Formula & System & Method & Remark & Result \\
\hline
Me-amd/Rh(111) adlayer system & 1.01 nm² cell, Me-amd: N,N'-dimethylacetamidinate & rev-vdW-DF2 & not checked against measurements & adlayer formation energy per adsorbate at 1.0 nm⁻², from CH4(g), NH3(g) and H2(g) 2.96 eV; adlayer formation energy per adsorbate at 2.0 nm⁻², from CH4(g), NH3(g) and H2(g) 3.04 eV; adlayer formation energy per adsorbate at 3.0 nm⁻², from CH4(g), NH3(g) and H2(g) 3.17 eV; adlayer formation energy per adsorbate at 4.0 nm⁻², from CH4(g), NH3(g) and H2(g) 3.56 eV \\
C-covered Mo5Si3(110) surface with Si termination (atomic C adlayer) & supercell area of 1.01 nm² & rev-vdW-DF2 & not checked against measurements; the surface itself rearranges; lies above a mixture of thinner and denser layers in rev-vdW-DF2 & E_f per adsorbate at 6.0 nm⁻² (average, referenced to CH4(g) and H2(g)) 2.30 eV \\
an adlayer of CN on Ni/Si-terminated NiSi(010) (axes b < a < c) & 1.16 nm² cell & RPBE//rev-vdW-DF2 & not checked against measurements & adlayer formation energy per adsorbate at 0.9 nm⁻², from CH4(g), NH3(g) and H2(g) 2.62 eV; adlayer formation energy per adsorbate at 5.2 nm⁻², from CH4(g), NH3(g) and H2(g) 2.74 eV; adlayer formation energy per adsorbate at 6.9 nm⁻², from CH4(g), NH3(g) and H2(g) 2.95 eV; adlayer formation energy per adsorbate at 7.8 nm⁻², from CH4(g), NH3(g) and H2(g) 3.08 eV \\
CH3O overlayer on Mo(110) & supercell area of 1.12 nm² & optB88-vdW//rev-vdW-DF2 & - & adlayer formation energy per adsorbate at 11.6 nm⁻², from CH4(g), H2O(g) and H2(g) 0.20 eV; adlayer formation energy per adsorbate at 12.5 nm⁻², from CH4(g), H2O(g) and H2(g) 0.38 eV \\
SiH adlayer on Si-terminated CoSi2(111) & supercell area of 1.12 nm² & rev-vdW-DF2 & not checked against measurements & E_f per adsorbate at 0.9 nm⁻² (average, referenced to SiH4(g) and H2(g)) -0.69 eV; E_f per adsorbate at 2.7 nm⁻² (average, referenced to SiH4(g) and H2(g)) -0.84 eV; E_f per adsorbate at 5.4 nm⁻² (average, referenced to SiH4(g) and H2(g)) -0.72 eV; E_f per adsorbate at 8.1 nm⁻² (average, referenced to SiH4(g) and H2(g)) -0.72 eV; E_f per adsorbate at 9.0 nm⁻² (average, referenced to SiH4(g) and H2(g)) -0.64 eV; E_f per adsorbate at 9.9 nm⁻² (average, referenced to SiH4(g) and H2(g)) -0.56 eV \\
an adlayer of atomic C on N/Ti-terminated TiN(100) & 1.07 nm² cell & optB88-vdW//rev-vdW-DF2 & not checked against measurements & E_f per adsorbate at 0.9 nm⁻² (average, referenced to CH4(g) and H2(g)) 3.16 eV; E_f per adsorbate at 3.7 nm⁻² (average, referenced to CH4(g) and H2(g)) 3.22 eV \\
adlayer of CuCp on Al-terminated θ-CuAl2(001) & supercell area of 1.46 nm² & r2SCAN+rVV10//rev-vdW-DF2 & not checked against measurements & adlayer formation energy per adsorbate at 4.8/nm², with bulk Cu, gaseous CH4 and gaseous H2 as reference states 6.60 eV; adlayer formation energy per adsorbate at 5.5/nm², with bulk Cu, gaseous CH4 and gaseous H2 as reference states 6.83 eV \\
Sc/Si-terminated ScSi(010) surface with a layer of adsorbed N(CH3)2 (lattice parameters c < a < b) & supercell area of 1.16 nm² & r2SCAN+rVV10//rev-vdW-DF2 & not checked against measurements; the surface itself rearranges; a forced packing, past saturation; the program warned about an electronic state & adlayer formation energy per adsorbate at 6.9 nm⁻², from CH4(g), NH3(g) and H2(g) 1.79 eV \\
an adlayer of NH on Ni-terminated δ-Ni2Si(100) (axes b < a < c) & 1.05 nm² cell & r2SCAN+rVV10//rev-vdW-DF2 & not checked against measurements & E_f per adsorbate at 1.0 nm⁻² (average, referenced to NH3(g) and H2(g)) 0.07 eV; E_f per adsorbate at 3.8 nm⁻² (average, referenced to NH3(g) and H2(g)) 0.14 eV; E_f per adsorbate at 5.7 nm⁻² (average, referenced to NH3(g) and H2(g)) 0.15 eV; E_f per adsorbate at 7.6 nm⁻² (average, referenced to NH3(g) and H2(g)) 0.23 eV \\
cyclopentadienyl on the Ru(10-15) surface & supercell area of 1.35 nm² & optB88-vdW//rev-vdW-DF2 & not checked against measurements & E_f per adsorbate at 0.7 nm⁻² (average, referenced to CH4(g) and H2(g)) 3.41 eV; E_f per adsorbate at 1.5 nm⁻² (average, referenced to CH4(g) and H2(g)) 3.51 eV; E_f per adsorbate at 2.2 nm⁻² (average, referenced to CH4(g) and H2(g)) 3.55 eV; E_f per adsorbate at 3.0 nm⁻² (average, referenced to CH4(g) and H2(g)) 3.63 eV; E_f per adsorbate at 4.4 nm⁻² (average, referenced to CH4(g) and H2(g)) 4.60 eV \\
H-covered NiSi2(111) surface with Si termination (atomic H adlayer) & supercell area of 1.15 nm² & r2SCAN+rVV10//rev-vdW-DF2 & not checked against measurements; the surface itself rearranges & E_form per adsorbate (mean, 15.6 nm⁻², H2(g) reference) -0.12 eV; E_form per adsorbate (mean, 18.2 nm⁻², H2(g) reference) -0.07 eV; E_form per adsorbate (mean, 23.4 nm⁻², H2(g) reference) 0.04 eV \\
O adatom layer on the Si-terminated (112) face of tetragonal-phase WSi2 & supercell area of 1.24 nm² & r2SCAN+rVV10//rev-vdW-DF2 & not checked against measurements; lies above a mixture of thinner and denser layers in rev-vdW-DF2 & E_form per adsorbate (mean, 2.4 nm⁻², O2(g) reference) -3.63 eV; E_form per adsorbate (mean, 4.8 nm⁻², O2(g) reference) -3.69 eV \\